First-principles data

Within PBE, MnFe2Pd9 (P4/mmm) (on the lattice of MnFe2Ni9) is found to have an average nearest-neighbour interatomic distance of 2.506 Å and an avg. NN distance at the Pd site (12 neighbors) of 2.513 Å.
Within MACE-MPA-0 (machine-learned potential), Sn2Ge7C3 (P3m1) is found to have a bulk modulus B of 55 GPa.
Pb4AlV3O13 (R3m) was studied in PBE+U, where its atomic volume equals 13 Å3/atom.
MgO (+3% (001) biaxial strain, out-of-plane dimension fixed) was studied in PBEsol, where its harmonic average of the effective mass of holes over crystal directions equals 0.808 m_e, its strain-induced change in total energy equals 17.67 meV atom⁻¹ and its half-trace of the in-plane stress tensor (compression negative) equals 9.676 GPa.
Sc2InAlN4 (Pmmm) (-0.75% biaxial strain in the (001) plane) was studied in PBE, where its harmonic average of the effective mass of holes over crystal directions equals 0.322 m_e, its strain-induced change in total energy equals 1.804 meV atom⁻¹ and its half-trace of the in-plane stress tensor (compression negative) equals -3.320 GPa.
Within PBE+D3(BJ), WZrS3Se (P3m1) is found to have a mean density of states in a window of roughly ±0.4 eV centred on E_F of 0.263 states/eV per atom.
MgCd2ZnS4 (Cm) was studied in r2SCAN, where its harmonic average of the effective mass of holes over crystal directions equals 0.478 m_e.
Within PBE+D3(BJ), CaCdBr4 (P2/m) (remark: without LO-TO splitting) is found to have a highest Γ-point phonon frequency of 224 1/cm.
Hf2Zr3Se10 (C2/m) (+1.5% uniaxial strain along [010]) was studied in PBE, where its cell parameter a equals 12.54 Å, its b-axis length equals 5.077 Å, its unit cell dimension c equals 11.88 Å, its mass per unit volume equals 7.023 g/cm³, its average nearest-neighbour interatomic distance equals 2.685 Å and its shortest center-to-vertex distance in the Hf coordination polyhedron equals 2.661 Å.
Fe2IrNi5 (I4/mmm) (P = 4 GPa) was studied in PBE, where its atomic volume equals 12 Å3/atom.
CdHgSbF (P-6m2) was studied in PBE+D3, where its atomic volume equals 27 Å3/atom.
An isolated sheet of HfVS4 (-1.6% in-plane uniaxial strain perpendicular to the shortest lattice vector) was studied in MACE-MPA-0 (machine-learned potential), where its strain-induced change in total energy equals 1.856 meV atom⁻¹ and its 2D uniaxial stress σ (positive in tension) equals -1.084 N/m.
Sc2GeSiO7 (Cm) was studied in r2SCAN (remark: doubtful: it includes the strain energy of another functional's geometry), where its E_f equals -3.1 eV/atom.
Within PBE, willemite-II Si3N4 is found to have a conduction-band effective mass of 0.73 m_e. In experiments on Si3N4 (amorphous), the electron mass is 0.5 m_e (film, approximate value).
Zr2N2O (Cc) was studied in PBE, where its atomic volume equals 13 Å3/atom.
Within PBEsol, Pb2TiSiO6 (P4/mmm) is found to have a bulk modulus B of 197 GPa.
Within LAK, ordered GeS0.25Se0.5Te0.25 (Pm) is found to have a calculated minimum direct band gap of 0.927 eV.
An isolated sheet of ordered W0.25Mo0.75S2 was studied in r2SCAN, where its VBM depth below vacuum equals 6.0 eV.
Within rev-vdW-DF2, 1T-TiS2 is found to have an elastic modulus C13 of 11.45 GPa, an elastic modulus C33 of 44.21 GPa, an elastic modulus C44 of 16.73 GPa and a Poisson's ratio (Voigt–Reuss–Hill average) of 0.199.
double perovskite La2CrFeO6 (R-3) (ε_[0001] = -3%, uniaxial) was studied in PBE (remark: not the ground state), where its magnetic moment per atom equals 0.8 μB/atom.
LiNbO3-type NiTiO3 (-2% isotropic strain within the (0001) plane) was studied in r2SCAN, where its largest atomic spin magnetic moment equals 1.580 μB, its strain-induced change in total energy equals 9.113 meV atom⁻¹ and its half-trace of the in-plane stress tensor (compression negative) equals -7.082 GPa. Experiment gives unstrained NiTiO3 (trigonal, R-3) an ordered moment of 2.2 μB (for Ni, 4.2 K).
Within PBEsol, B2 MgAu (Pm-3m) is found to have a mass per unit volume of 10.65 g/cm³, an average nearest-neighbour interatomic distance of 2.819 Å, a cell parameter a of 3.255 Å and an avg. NN distance at the Mg site (8 neighbors) of 2.819 Å. Measurements on it find a = 3.27 Å (cP2).
ordered AgTa0.5Nb0.5O3 (P4/m) was studied in MACE-MPA-0 (machine-learned potential), where its lowest zone-center optical phonon frequency (negative if imaginary) equals -159.6 1/cm.
Within HSE06, GeSc2Te4 (R-3m) is found to have a calculated minimum direct band gap of 1.533 eV.
ScPb2TaO6 (Pmm2) (+2% isotropic strain within the (001) plane) was studied in LDA, where its calculated E_gap equals 2.4 eV.
Rb2MnGe2O6 (C222_1) was studied in PBE+U, where its largest atomic spin magnetic moment equals 4.570 μB.
Within r2SCAN, La4CdOS6 (P6_3mc) (remark: doubtful) is found to have a harmonic average of the effective mass of holes over crystal directions of 1.267 m_e.
Th2In (I4/mcm) was studied in PET-OMat-S (machine-learned potential) (remark: without LO-TO splitting), where its highest Γ-point phonon frequency equals 168 1/cm.
K3Cd2Cl7 (I4/mmm) (-2.25% isotropic strain within the (100) plane) was studied in PBE, where its unit cell dimension c equals 25.38 Å, its mass per unit volume equals 2.792 g/cm³, its average nearest-neighbour interatomic distance equals 2.741 Å, its shortest center-to-vertex distance in the Cd coordination polyhedron equals 2.532 Å, its first-shell Cd bond distance (max.) equals 2.685 Å and its strain perpendicular to the (100) plane equals 1.496 %.
Within PBE, Hf2Ti2C3N (R-3m) (-3% uniaxial strain along [0001]) is found to have an average lateral strain of 0.632 %.
hcp Cu (P6_3/mmc) was studied in PBEsol (remark: doubtful), where its ΔE vs. BCC equals -28.21 meV atom⁻¹.
WC-type CrC (P-6m2) was studied in r2SCAN (remark: doubtful: it includes the strain energy of another functional's geometry), where its E_f equals 0.1 eV/atom.